Relaxed structures from a DFT study of vanadium (V, which isn't a vacancy) on In's site in InAl3As4 (P-43m)

They can include metastable forms and reference structures, such as a clean host or a free molecule. Learned potentials proposed many of the starting structures, and made any amorphous part.

A periodic cell (Al18As24In5V, charge +2), relaxed in r2SCAN:
48
Lattice="-5.7807 -5.7807 5.7807 -5.7807 5.7807 5.7807 -5.7807 0 -11.5614" pbc="T T T"
Al -8.673 0.065 -8.66
As -7.301 1.532 -7.253
Al -8.657 -2.886 -5.835
In -5.791 -0.006 -5.753
Al -8.675 2.909 -5.722
As -10.174 -4.378 -4.393
As -7.305 -1.535 -4.279
As -10.049 1.491 -4.274
Al -11.611 -2.887 -2.885
Al -8.66 -0.018 -2.886
Al -2.898 -0.037 -2.888
Al -11.495 2.908 -2.899
Al -5.781 2.873 -2.883
As -7.296 -4.283 -1.533
As -10.04 -1.547 -1.533
As -4.301 -1.495 -1.502
As -13.043 1.534 -1.539
As -7.289 1.494 -1.5
As -10.054 4.298 -1.493
Al -8.669 -2.922 -0.003
In -11.53 -0.005 -0.04
In -5.804 -0.006 0.029
Al -8.668 2.883 -0.002
As -1.389 -1.375 1.388
As -10.043 -4.282 1.526
As -13.035 -1.489 1.494
As -7.296 -1.545 1.525
As -10.05 1.495 1.494
As -4.3 1.534 1.534
As -7.284 4.303 1.485
Al -5.731 -2.888 2.879
Al -14.441 -0.038 2.881
Al -8.679 -0.018 2.878
Al -11.562 2.873 2.874
Al -5.846 2.909 2.891
As -10.031 -1.54 4.268
As -4.255 -1.494 4.253
As -7.291 1.491 4.268
As -7.168 -4.38 4.393
In -11.543 -0.007 5.742
Al -8.664 2.906 5.718
V -5.781 -5.77 5.782
Al -8.682 -2.885 5.831
In -5.777 0.01 5.773
As -7.301 -1.485 7.3
As -10.041 1.53 7.252
Al -8.666 0.065 8.653
As -10.178 -1.373 10.171

A periodic cell (Al18As24In5V, atomic moments summing to 1.8 μB), relaxed in r2SCAN:
48
Lattice="-5.7807 -5.7807 5.7807 -5.7807 5.7807 5.7807 -5.7807 0 -11.5614" pbc="T T T"
Al -8.657 0.011 -8.681
As -7.294 1.52 -7.278
Al -8.684 -2.902 -5.795
In -5.786 0 -5.78
Al -8.688 2.913 -5.777
As -10.123 -4.34 -4.348
As -7.296 -1.516 -4.283
As -10.053 1.503 -4.278
Al -11.569 -2.904 -2.91
Al -8.668 -0.004 -2.893
Al -2.876 0.001 -2.876
Al -11.552 2.913 -2.913
Al -5.779 2.887 -2.891
As -7.29 -4.279 -1.518
As -10.051 -1.522 -1.522
As -4.28 -1.503 -1.508
As -13.061 1.522 -1.526
As -7.282 1.498 -1.5
As -10.053 4.284 -1.507
Al -8.669 -2.899 -0.003
In -11.558 -0.002 -0.027
In -5.775 -0.001 0.017
Al -8.669 2.893 -0.003
As -1.442 -1.432 1.437
As -10.049 -4.279 1.51
As -13.056 -1.499 1.5
As -7.284 -1.52 1.513
As -10.056 1.499 1.495
As -4.279 1.524 1.522
As -7.286 4.287 1.498
Al -5.773 -2.905 2.904
Al -14.463 0.001 2.869
Al -8.67 -0.004 2.886
Al -11.562 2.888 2.882
Al -5.79 2.916 2.907
As -7.218 -4.34 4.345
As -10.041 -1.52 4.273
As -4.265 -1.499 4.263
As -7.288 1.503 4.272
V -5.781 -5.776 5.781
Al -8.655 -2.901 5.789
In -11.551 -0.002 5.768
In -5.779 0.002 5.776
Al -8.652 2.911 5.773
As -7.294 -1.495 7.293
As -10.049 1.519 7.273
Al -8.685 0.012 8.676
As -10.121 -1.431 10.122

A periodic cell (Al18As24In5V, charge -2, atomic moments summing to 2.8 μB), relaxed in r2SCAN:
48
Lattice="-5.7807 -5.7807 5.7807 -5.7807 5.7807 5.7807 -5.7807 0 -11.5614" pbc="T T T"
As -7.247 -1.427 -10.091
As -7.311 1.512 -7.294
Al -8.709 -2.947 -5.761
In -5.799 0.01 -5.805
Al -8.7 2.943 -5.819
As -10.094 -4.364 -4.313
As -7.297 -1.504 -4.289
As -10.065 1.532 -4.289
Al -11.539 -2.945 -2.928
Al -5.788 -2.877 -2.887
Al -14.458 -0.041 -2.882
Al -8.681 0.018 -2.911
Al -2.873 0.032 -2.886
Al -11.595 2.934 -2.915
As -7.272 -4.27 -1.487
As -10.056 -1.503 -1.523
As -4.269 -1.497 -1.517
As -13.07 1.502 -1.522
As -7.281 1.507 -1.507
As -10.051 4.279 -1.508
Al -8.667 -2.871 -0.001
In -11.57 -0.001 -0.019
In -5.765 0.003 0.008
Al -8.671 2.898 -0.002
As -10.068 -4.269 1.484
As -13.069 -1.493 1.509
As -7.277 -1.498 1.515
As -10.061 1.506 1.503
As -4.27 1.507 1.517
As -7.289 4.28 1.5
Al -11.556 -2.877 2.88
Al -5.797 -2.946 2.92
Al -14.466 0.032 2.88
Al -8.657 0.019 2.904
Al -2.882 -0.039 2.877
Al -5.747 2.937 2.913
As -7.241 -4.364 4.303
As -10.04 -1.509 4.278
As -4.279 -1.532 4.277
As -7.277 1.534 4.286
Al -8.628 -2.946 5.753
In -11.538 0.005 5.793
In -5.778 -0.017 5.774
Al -8.644 2.941 5.815
V -5.785 5.776 5.782
As -7.275 -1.528 7.275
As -10.03 1.507 7.287
As -10.099 -1.419 10.091

A periodic cell (Al18As24In5V, charge -4), relaxed in r2SCAN with forces of up to 0.13 eV/Å left:
48
Lattice="-5.7807 -5.7807 5.7807 -5.7807 5.7807 5.7807 -5.7807 0 -11.5614" pbc="T T T"
As -7.295 1.499 -7.301
Al -8.75 -2.961 -5.78
In -5.788 -0.014 -5.786
Al -8.703 2.902 -5.832
As -10.169 -4.453 -4.421
As -7.331 -1.517 -4.306
As -10.057 1.504 -4.281
Al -11.546 -2.979 -2.988
Al -5.8 -2.854 -2.904
Al -14.473 0.002 -2.864
Al -8.683 -0.013 -2.892
Al -11.604 2.915 -2.943
Al -2.877 0.021 -2.839
As -7.309 -4.254 -1.516
As -10.088 -1.539 -1.544
As -4.274 -1.537 -1.506
As -13.065 1.514 -1.524
As -7.297 1.52 -1.51
As -10.065 4.271 -1.534
Al -8.679 -2.841 -0.001
In -11.569 -0.028 -0.028
In -5.782 -0.017 -0.015
Al -8.685 2.925 0.002
As -1.474 -1.41 1.421
As -10.051 -4.269 1.507
As -13.078 -1.524 1.494
As -7.271 -1.515 1.516
As -10.076 1.513 1.495
As -4.291 1.507 1.495
As -7.308 4.271 1.531
Al -14.478 0.021 2.843
Al -5.81 -2.964 2.944
Al -11.556 -2.852 2.888
Al -8.68 -0.002 2.877
Al -2.875 0.005 2.855
Al -5.747 2.905 2.923
As -10.042 -1.506 4.292
As -4.284 -1.512 4.257
As -7.305 1.508 4.269
As -7.18 -4.398 4.39
Al -8.621 -2.947 5.755
In -11.595 -0.017 5.772
In -5.788 -0.003 5.769
Al -8.662 2.875 5.825
V -5.806 5.703 5.768
As -7.297 -1.51 7.278
As -10.078 1.483 7.288
As -10.122 -1.406 10.116

A periodic cell (Al18As24In5V, charge -4, atomic moments summing to 2.4 μB), relaxed in r2SCAN:
48
Lattice="-5.7807 -5.7807 5.7807 -5.7807 5.7807 5.7807 -5.7807 0 -11.5614" pbc="T T T"
As -7.265 -1.415 -10.075
As -7.316 1.514 -7.295
Al -8.705 -2.955 -5.758
In -5.801 0.011 -5.802
Al -8.701 2.95 -5.822
As -10.091 -4.38 -4.318
As -7.304 -1.501 -4.286
As -10.067 1.542 -4.29
Al -11.532 -2.955 -2.932
Al -5.787 -2.874 -2.891
Al -14.438 -0.039 -2.895
Al -8.684 0.027 -2.912
Al -2.881 0.032 -2.891
Al -11.594 2.942 -2.916
As -7.268 -4.263 -1.484
As -10.051 -1.508 -1.531
As -4.267 -1.498 -1.518
As -13.062 1.5 -1.522
As -7.287 1.513 -1.505
As -10.048 4.284 -1.511
Al -8.666 -2.866 0.002
In -11.56 -0.01 -0.017
In -5.774 -0.002 0.006
Al -8.675 2.897 -0.002
As -10.074 -4.262 1.485
As -13.071 -1.495 1.51
As -7.277 -1.503 1.525
As -10.061 1.51 1.505
As -4.278 1.507 1.52
As -7.294 4.283 1.501
Al -5.798 -2.959 2.92
Al -11.559 -2.876 2.884
Al -14.456 0.033 2.883
Al -8.654 0.026 2.902
Al -2.9 -0.033 2.888
Al -5.749 2.947 2.916
As -7.239 -4.381 4.306
As -10.032 -1.51 4.273
As -4.283 -1.544 4.282
As -7.278 1.542 4.287
Al -8.627 -2.956 5.749
In -11.536 0.001 5.788
In -5.776 -0.017 5.771
Al -8.645 2.945 5.816
V -5.79 5.756 5.79
As -7.267 -1.538 7.268
As -10.025 1.504 7.286
As -10.087 -1.398 10.079

A periodic cell (Al18As24In5V, charge -3, atomic moments summing to 3 μB), relaxed in r2SCAN:
48
Lattice="-5.7807 -5.7807 5.7807 -5.7807 5.7807 5.7807 -5.7807 0 -11.5614" pbc="T T T"
As -7.284 1.499 -7.301
Al -8.718 -2.928 -5.752
In -5.77 0.015 -5.8
Al -8.703 2.913 -5.831
As -10.124 -4.329 -4.338
As -7.283 -1.489 -4.287
As -10.064 1.518 -4.286
As -13.009 4.328 -4.331
Al -11.538 -2.925 -2.935
Al -5.785 -2.873 -2.887
Al -8.679 0.019 -2.904
Al -11.605 2.917 -2.923
Al -2.838 0.039 -2.847
As -7.295 -4.263 -1.505
As -10.062 -1.492 -1.51
As -4.251 -1.512 -1.512
As -13.086 1.503 -1.506
As -7.277 1.51 -1.503
As -10.051 4.272 -1.52
Al -8.667 -2.86 0.001
In -11.587 -0.001 -0.01
In -5.751 -0.002 -0.005
Al -8.671 2.898 -0.002
As -10.047 -4.263 1.504
As -13.085 -1.506 1.502
As -7.271 -1.488 1.508
As -10.068 1.51 1.499
As -4.258 1.5 1.499
As -7.287 4.276 1.511
Al -14.5 0.04 2.841
Al -2.849 -0.044 2.848
Al -11.561 -2.874 2.879
Al -5.802 -2.93 2.935
Al -8.66 0.021 2.897
Al -5.74 2.911 2.914
As -7.22 -4.328 4.339
As -10.057 -1.491 4.275
As -4.263 -1.516 4.264
As -7.28 1.518 4.285
As -4.324 4.313 4.315
Al -8.626 -2.922 5.749
In -11.564 0.015 5.789
In -5.776 -0.032 5.774
Al -8.636 2.917 5.829
V -5.771 5.756 5.77
As -7.291 -1.51 7.29
As -10.056 1.5 7.298
Al -8.709 -0.044 8.707

A periodic cell (Al18As24In5V, charge -1, atomic moments summing to 2.4 μB), relaxed in r2SCAN:
48
Lattice="-5.7807 -5.7807 5.7807 -5.7807 5.7807 5.7807 -5.7807 0 -11.5614" pbc="T T T"
As -7.286 1.515 -7.291
Al -8.699 -2.918 -5.771
In -5.781 0.004 -5.793
Al -8.676 2.922 -5.81
As -10.134 -4.354 -4.376
As -13.051 -1.511 -4.289
As -7.29 -1.503 -4.287
As -10.058 1.53 -4.287
Al -11.538 -2.928 -2.935
Al -5.784 -2.881 -2.895
Al -8.674 0.013 -2.905
Al -2.86 0.037 -2.857
Al -11.581 2.924 -2.907
As -7.287 -4.274 -1.513
As -10.05 -1.511 -1.524
As -4.274 -1.497 -1.513
As -15.83 -1.434 -1.503
As -13.066 1.517 -1.519
As -7.281 1.505 -1.502
As -10.045 4.287 -1.518
Al -8.668 -2.884 -0.002
In -11.564 -0.002 -0.026
In -5.771 0.001 0.015
Al -8.67 2.902 -0.003
As -10.052 -4.274 1.507
As -13.063 -1.495 1.504
As -7.284 -1.506 1.515
As -1.523 -1.446 1.507
As -10.058 1.504 1.495
As -4.274 1.52 1.515
As -7.293 4.29 1.508
Al -11.557 -2.881 2.887
Al -5.799 -2.927 2.925
Al -14.478 0.037 2.85
Al -8.664 0.013 2.898
Al -2.906 -0.003 2.906
Al -5.761 2.928 2.905
As -10.043 -1.509 4.278
As -4.286 -1.514 4.282
As -7.282 1.53 4.282
As -7.2 -4.355 4.365
Al -8.636 -2.921 5.764
In -11.555 0 5.779
In -5.779 0 5.776
Al -8.669 2.917 5.803
V -5.788 5.663 5.787
As -10.056 1.508 7.286
Al -8.655 -0.006 8.653

A periodic cell (Al18As24In5V, charge +1, atomic moments summing to 1 μB), relaxed in r2SCAN:
48
Lattice="-5.7807 -5.7807 5.7807 -5.7807 5.7807 5.7807 -5.7807 0 -11.5614" pbc="T T T"
Al -8.646 0.031 -8.69
As -7.287 1.517 -7.273
Al -8.657 -2.893 -5.828
In -5.775 -0.004 -5.771
Al -8.668 2.906 -5.755
As -10.15 -4.336 -4.395
As -7.295 -1.523 -4.293
As -10.042 1.495 -4.283
Al -11.585 -2.896 -2.901
Al -8.656 -0.012 -2.895
Al -2.871 -0.019 -2.878
Al -11.515 2.907 -2.911
Al -5.771 2.881 -2.89
As -7.296 -4.282 -1.541
As -10.039 -1.534 -1.534
As -4.288 -1.501 -1.515
As -13.045 1.52 -1.542
As -7.278 1.496 -1.506
As -10.045 4.289 -1.507
Al -8.664 -2.911 -0.01
In -11.538 -0.006 -0.04
In -5.784 -0.006 0.015
Al -8.664 2.887 -0.01
As -10.033 -4.282 1.519
As -13.037 -1.497 1.492
As -7.284 -1.532 1.51
As -10.049 1.497 1.487
As -4.285 1.523 1.523
As -7.282 4.293 1.484
Al -5.745 -2.9 2.877
Al -14.457 -0.019 2.856
Al -8.671 -0.013 2.873
Al -11.56 2.881 2.867
Al -5.816 2.91 2.89
As -4.25 -1.499 4.243
As -10.031 -1.527 4.267
As -7.286 1.495 4.262
As -7.179 -4.337 4.376
As -4.376 4.348 4.377
In -11.55 -0.006 5.743
Al -8.66 2.902 5.736
V -5.778 -5.773 5.776
Al -8.669 -2.893 5.808
In -5.771 0.006 5.766
As -7.179 4.344 7.17
As -7.296 -1.49 7.295
As -10.042 1.512 7.254
Al -8.683 0.029 8.67

A periodic cell (Al36As48In11V, atomic moments summing to 1.8 μB), relaxed in r2SCAN:
96
Lattice="5.7807 11.5614 5.7807 5.7807 5.7807 -11.5614 -5.7807 11.5614 -5.7807" pbc="T T T"
V 0 17.337 -17.338
As 1.433 18.78 -15.905
Al 0.003 14.47 -14.464
Al 2.873 17.341 -14.468
As 4.267 13.076 -13.073
As 1.503 15.843 -13.061
As 4.26 18.853 -13.081
As 4.264 24.633 -13.075
Al 2.909 8.656 -11.554
In -0.003 11.575 -11.559
In 5.778 11.575 -11.562
Al 2.89 14.456 -11.559
In -0.003 17.352 -11.562
Al 2.887 20.23 -11.561
In 5.778 23.135 -11.562
As 4.278 10.065 -10.059
As 7.29 13.071 -10.05
As -1.501 15.841 -10.059
As 4.277 15.842 -10.057
As 4.281 21.617 -10.063
As 1.51 13.074 -10.047
As 1.508 18.849 -10.05
As 7.296 18.848 -10.044
As 7.291 24.629 -10.049
Al 2.905 5.786 -8.688
Al -0.006 8.68 -8.667
Al 5.776 8.656 -8.69
Al -2.91 11.567 -8.652
Al 2.89 11.557 -8.668
Al 0.002 14.459 -8.667
Al 5.781 14.455 -8.672
Al 2.888 17.338 -8.667
Al 8.688 17.343 -8.651
Al 5.782 20.232 -8.669
Al 2.893 23.117 -8.674
Al 8.673 23.114 -8.667
As 4.267 7.296 -7.29
As 7.283 10.043 -7.296
As 1.501 10.06 -7.28
As -1.511 13.078 -7.292
As 4.267 13.078 -7.293
As 1.5 15.845 -7.272
As 7.281 15.842 -7.286
As 4.264 18.856 -7.288
As 1.5 21.624 -7.282
As 7.291 21.606 -7.275
As 4.269 24.643 -7.303
As 10.128 18.78 -7.212
Al 2.891 2.899 -5.783
In 0.001 5.793 -5.78
Al -2.906 8.691 -5.774
Al 2.892 8.678 -5.777
In -0.002 11.571 -5.781
In 5.787 11.571 -5.793
Al -2.912 14.436 -5.781
Al 2.889 14.454 -5.775
Al 8.685 14.473 -5.783
In -0.013 17.353 -5.771
In 5.78 17.353 -5.782
Al 2.882 20.235 -5.775
As 1.512 7.293 -4.268
As -1.501 10.062 -4.276
As 4.287 10.065 -4.28
As 1.51 13.068 -4.27
As 7.303 13.077 -4.277
As -1.517 15.824 -4.278
As 4.278 15.844 -4.279
As 10.124 15.905 -4.341
As 1.502 18.858 -4.255
As 7.281 18.857 -4.269
As 4.259 21.628 -4.269
Al 0.005 2.875 -2.869
Al 2.891 5.776 -2.889
Al 0 8.675 -2.888
Al 5.783 8.673 -2.89
Al 2.893 11.557 -2.891
Al -0.002 14.449 -2.892
Al 5.783 14.454 -2.897
Al 2.886 17.336 -2.885
Al -0.006 20.254 -2.872
As 1.501 4.284 -1.5
As 4.266 7.297 -1.511
As 1.504 10.061 -1.501
As 4.271 13.075 -1.514
As 1.497 15.836 -1.498
As 7.29 15.845 -1.519
As 4.256 18.862 -1.507
As 1.435 21.686 -1.434
Al 2.888 8.674 0.004
In -0.003 11.569 -0.002
In 5.777 11.571 0
Al 2.89 14.45 0.004
As 4.274 10.063 1.502
As 7.289 13.075 1.503
As 4.284 15.825 1.513
Al 2.887 5.772 2.888

A periodic cell (Al36As48In11V, charge -1, atomic moments summing to 2.4 μB), relaxed in r2SCAN:
96
Lattice="5.7807 11.5614 5.7807 5.7807 5.7807 -11.5614 -5.7807 11.5614 -5.7807" pbc="T T T"
Al 2.891 23.117 -14.447
As 1.508 15.838 -13.07
Al 2.887 14.46 -11.56
In 0.002 17.359 -11.581
Al 2.895 20.239 -11.565
As 4.284 10.054 -10.061
As 1.509 13.07 -10.05
As -1.499 15.848 -10.067
As 4.283 15.841 -10.055
As 7.282 18.849 -10.055
As 1.51 18.856 -10.054
As 4.281 21.627 -10.06
Al 5.814 8.632 -8.714
Al 2.896 11.551 -8.676
Al -0.009 14.449 -8.67
Al 5.79 14.459 -8.66
Al 2.889 17.339 -8.67
Al 8.678 17.355 -8.66
Al 5.787 20.242 -8.669
Al 2.891 23.121 -8.664
Al 8.668 23.112 -8.669
Al 5.768 26.04 -8.699
As 4.269 7.3 -7.306
As 7.276 10.049 -7.292
As 1.497 10.065 -7.281
As -1.527 13.079 -7.29
As 4.269 13.073 -7.291
As 1.497 15.839 -7.282
As 7.294 15.841 -7.276
As 4.268 18.86 -7.295
As 10.033 18.868 -7.299
As 1.499 21.623 -7.275
As 7.27 21.634 -7.265
As 4.267 24.648 -7.3
Al 2.889 8.667 -5.787
In -0.016 11.577 -5.78
In 5.793 11.575 -5.784
Al 2.892 14.457 -5.777
In -0.003 17.353 -5.77
In 5.788 17.359 -5.786
Al 2.889 20.233 -5.77
Al 8.677 20.23 -5.791
In 5.753 23.14 -5.773
Al 2.887 26.001 -5.77
Al -2.928 14.417 -5.744
Al 8.715 14.489 -5.75
As 1.511 7.286 -4.269
As -1.506 10.057 -4.275
As 4.28 10.06 -4.287
As -4.334 12.968 -4.338
As 1.508 13.075 -4.27
As 7.306 13.081 -4.274
As -1.509 15.834 -4.279
As 4.284 15.843 -4.279
As 10.164 15.902 -4.345
As 7.302 18.846 -4.271
As 1.503 18.858 -4.256
As 4.269 21.613 -4.258
Al 2.888 5.769 -2.883
Al 0.003 8.68 -2.893
Al 5.782 8.676 -2.889
Al -2.915 11.575 -2.917
Al 2.891 11.558 -2.892
Al -0.003 14.458 -2.883
Al 5.787 14.451 -2.888
Al 2.895 17.34 -2.886
Al 8.716 17.307 -2.928
Al 5.786 20.22 -2.89
Al 0.033 20.269 -2.841
Al 2.858 23.084 -2.846
As 1.502 4.271 -1.496
As -1.513 7.298 -1.514
As 4.269 7.293 -1.509
As 1.509 10.06 -1.496
As -1.516 13.072 -1.516
As 4.264 13.077 -1.509
As 1.502 15.845 -1.496
As 7.309 15.83 -1.516
As -1.516 18.859 -1.516
As 4.267 18.857 -1.507
As 1.446 21.677 -1.392
In -0.002 5.79 -0.003
Al 2.902 8.68 0.014
In -0.006 11.58 -0.005
In 5.775 11.577 0.012
Al 2.889 14.458 0.011
In 5.794 17.348 -0.024
In -0.001 17.37 0
Al 2.871 20.253 -0.011
As 1.51 7.293 1.511
As 4.287 10.061 1.52
As 7.288 13.063 1.529
As 4.292 15.852 1.493
As 1.519 18.851 1.518
Al 5.764 14.448 2.902
V 5.711 11.641 5.702

A periodic cell (Al36As48In11V, charge +1, atomic moments summing to 1.2 μB), relaxed in r2SCAN:
96
Lattice="5.7807 11.5614 5.7807 5.7807 5.7807 -11.5614 -5.7807 11.5614 -5.7807" pbc="T T T"
Al 0.011 14.474 -14.465
Al 2.876 17.344 -14.465
As 4.266 13.073 -13.074
As 1.504 15.846 -13.06
As 4.268 24.633 -13.072
In 0.001 11.575 -11.563
In 5.778 11.578 -11.562
Al 2.889 14.458 -11.563
In -0.005 17.36 -11.562
Al 2.89 20.236 -11.561
In 5.778 23.135 -11.562
Al 2.907 8.656 -11.545
As 4.277 10.065 -10.06
As 7.289 13.069 -10.05
As -1.506 15.848 -10.061
As 4.276 15.837 -10.058
As 1.509 18.853 -10.054
As 4.279 21.619 -10.058
As 7.289 24.627 -10.051
As 1.502 13.077 -10.05
As 7.295 18.848 -10.043
Al 2.899 5.789 -8.683
Al -0.004 8.685 -8.67
Al 5.768 8.657 -8.691
Al -2.906 11.57 -8.66
Al 2.891 11.566 -8.675
Al 8.669 11.556 -8.671
Al -0.003 14.47 -8.67
Al 5.783 14.456 -8.672
Al 2.889 17.346 -8.67
Al 8.683 17.34 -8.656
Al 5.782 20.236 -8.668
Al 2.894 23.126 -8.671
Al 8.671 23.117 -8.669
As 4.264 7.297 -7.289
As 7.282 10.038 -7.303
As 1.499 10.067 -7.284
As -1.511 13.077 -7.295
As 4.267 13.078 -7.291
As 1.499 15.85 -7.272
As 7.278 15.843 -7.284
As 4.265 18.856 -7.286
As 1.506 21.625 -7.285
As 7.299 21.598 -7.275
As 4.277 24.647 -7.301
As 10.13 18.764 -7.206
Al 2.888 2.903 -5.782
In -0.003 5.792 -5.777
Al -2.906 8.693 -5.768
Al 2.889 8.688 -5.78
In -0.002 11.58 -5.784
In 5.789 11.576 -5.797
Al -2.912 14.439 -5.791
Al 2.89 14.46 -5.777
Al 8.687 14.475 -5.79
V 11.558 17.338 -5.78
In -0.017 17.359 -5.771
In 5.776 17.354 -5.782
Al 2.881 20.237 -5.777
As -4.355 12.985 -4.355
As 1.509 7.295 -4.275
As -1.5 10.066 -4.276
As 4.288 10.069 -4.281
As 1.506 13.072 -4.269
As 7.307 13.082 -4.28
As -1.523 15.82 -4.279
As 4.273 15.844 -4.272
As 10.129 15.919 -4.344
As 1.498 18.864 -4.251
As 7.277 18.851 -4.266
As 4.261 21.627 -4.272
Al 0.013 2.874 -2.869
Al 2.885 5.784 -2.887
Al -0.003 8.678 -2.89
Al 5.782 8.679 -2.889
Al 2.89 11.565 -2.89
Al -0.002 14.457 -2.889
Al 5.781 14.456 -2.897
Al 2.888 17.346 -2.883
Al -0.012 20.258 -2.871
As 1.5 4.283 -1.502
As 4.268 7.299 -1.511
As 1.501 10.057 -1.503
As -1.519 13.072 -1.518
As 4.272 13.075 -1.513
As 1.502 15.838 -1.499
As 7.286 15.844 -1.517
As 4.259 18.866 -1.501
As 1.434 21.701 -1.427
Al 2.886 8.676 0.005
In -0.003 11.577 -0.001
In 5.777 11.573 -0.002
Al 2.89 14.454 0.004
As 4.275 10.063 1.499
As 7.292 13.071 1.5
As 4.284 15.816 1.522

A periodic cell (Al18As24In5V, charge +2), relaxed in HSE06:
48
Lattice="-5.7807 -5.7807 5.7807 -5.7807 5.7807 5.7807 -5.7807 0 -11.5614" pbc="T T T"
Al -8.665 0.073 -8.669
As -7.305 1.535 -7.249
V -11.565 -5.76 -5.775
Al -8.665 -2.889 -5.845
In -5.793 -0.004 -5.748
Al -8.681 2.916 -5.718
As -10.181 -4.384 -4.398
As -7.314 -1.545 -4.282
As -10.048 1.489 -4.276
Al -11.62 -2.89 -2.891
Al -8.663 -0.02 -2.888
Al -2.891 -0.046 -2.886
Al -11.489 2.916 -2.908
Al -5.778 2.871 -2.879
As -7.303 -4.284 -1.541
As -10.043 -1.556 -1.539
As -4.306 -1.495 -1.504
As -13.039 1.54 -1.547
As -7.29 1.491 -1.501
As -10.057 4.298 -1.489
Al -8.669 -2.924 -0.002
In -11.531 -0.006 -0.046
In -5.804 -0.006 0.033
Al -8.669 2.881 -0.003
As -1.381 -1.366 1.376
As -10.037 -4.285 1.534
As -7.293 -1.553 1.531
As -13.03 -1.493 1.494
As -10.049 1.491 1.494
As -4.305 1.54 1.541
As -7.281 4.3 1.48
Al -5.722 -2.893 2.883
Al -14.446 -0.047 2.876
Al -8.677 -0.021 2.881
Al -11.564 2.871 2.871
Al -5.85 2.919 2.901
As -4.25 -1.484 4.246
As -10.024 -1.547 4.275
As -7.29 1.489 4.267
As -7.161 -4.387 4.398
In -11.542 -0.004 5.737
Al -8.658 2.913 5.712
Al -8.674 -2.889 5.841
In -5.776 0.007 5.774
As -10.035 1.532 7.248
As -7.306 -1.477 7.306
Al -8.674 0.071 8.662
As -10.19 -1.358 10.188

A periodic cell (Al18As24In5V, charge +1, net moment 1 μB), relaxed in HSE06:
48
Lattice="-5.7807 -5.7807 5.7807 -5.7807 5.7807 5.7807 -5.7807 0 -11.5614" pbc="T T T"
Al -8.641 0.041 -8.693
As -7.283 1.522 -7.273
As -10.153 4.357 -7.178
Al -8.666 -2.89 -5.83
In -5.773 -0.001 -5.768
Al -8.678 2.902 -5.757
As -10.147 -4.339 -4.397
As -7.295 -1.528 -4.294
As -10.041 1.488 -4.28
Al -11.587 -2.897 -2.911
Al -8.657 -0.017 -2.896
Al -2.866 -0.025 -2.876
Al -11.52 2.908 -2.924
Al -5.773 2.88 -2.89
As -7.3 -4.282 -1.548
As -10.044 -1.54 -1.535
As -4.283 -1.505 -1.51
As -13.048 1.528 -1.542
As -7.281 1.495 -1.507
As -10.052 4.284 -1.511
Al -8.663 -2.912 -0.01
In -11.542 -0.005 -0.041
In -5.782 -0.004 0.015
Al -8.664 2.89 -0.01
As -10.029 -4.282 1.525
As -13.042 -1.503 1.487
As -7.28 -1.538 1.512
As -10.046 1.495 1.486
As -4.282 1.53 1.521
As -7.274 4.287 1.488
Al -5.744 -2.9 2.889
Al -14.461 -0.026 2.853
Al -8.67 -0.017 2.873
Al -11.557 2.881 2.867
Al -5.808 2.911 2.902
As -4.246 -1.488 4.238
As -10.031 -1.531 4.269
As -7.285 1.488 4.257
As -7.182 -4.342 4.38
In -11.552 -0.003 5.742
Al -8.652 2.897 5.737
V -5.778 -5.77 5.779
Al -8.661 -2.889 5.81
In -5.771 0.001 5.767
As -7.185 4.351 7.165
As -7.3 -1.482 7.3
As -10.047 1.519 7.255
Al -8.688 0.039 8.672

A periodic cell (Al18As24In5V, net moment 2 μB), relaxed in HSE06:
48
Lattice="-5.7807 -5.7807 5.7807 -5.7807 5.7807 5.7807 -5.7807 0 -11.5614" pbc="T T T"
Al -8.655 0.007 -8.684
As -7.293 1.518 -7.282
Al -8.685 -2.904 -5.793
In -5.783 -0.001 -5.784
Al -8.689 2.914 -5.784
As -10.121 -4.336 -4.347
As -7.294 -1.516 -4.285
As -10.052 1.508 -4.277
Al -11.567 -2.906 -2.913
Al -8.67 -0.004 -2.896
Al -2.872 0.005 -2.874
Al -11.559 2.915 -2.916
Al -5.777 2.888 -2.892
As -7.292 -4.281 -1.517
As -10.055 -1.521 -1.521
As -4.275 -1.505 -1.511
As -13.061 1.52 -1.525
As -7.284 1.5 -1.505
As -10.052 4.28 -1.511
As -15.902 -1.428 -1.437
Al -8.669 -2.898 -0.002
In -11.561 -0.003 -0.021
In -5.774 -0.002 0.011
Al -8.669 2.893 -0.002
As -1.444 -1.433 1.436
As -10.048 -4.281 1.51
As -13.063 -1.504 1.503
As -7.282 -1.519 1.513
As -10.055 1.5 1.498
As -4.279 1.52 1.52
As -7.285 4.282 1.503
Al -5.774 -2.907 2.905
Al -14.467 0.005 2.866
Al -8.669 -0.004 2.888
Al -11.563 2.887 2.884
Al -5.781 2.917 2.91
As -7.22 -4.336 4.342
As -10.042 -1.518 4.278
As -4.266 -1.498 4.264
As -7.287 1.508 4.271
V -5.783 -5.772 5.783
Al -8.653 -2.904 5.788
In -11.552 -0.001 5.773
In -5.778 0.003 5.776
Al -8.652 2.911 5.778
As -7.292 -1.495 7.291
As -10.047 1.516 7.278
Al -8.685 0.006 8.679
